DFT results

- CdZn4S2Te3 (R3m): PBEsol+D3(BJ) (remark: doubtful: it includes the strain energy of another functional's geometry) formation energy -0.34 eV per atom
- ordered Ag<sub>3</sub>TeSe<sub>3</sub>Br<sub>0.5</sub>Cl<sub>0.5</sub> (R3m): DFT (r2SCAN) formation energy -0.22 eV per atom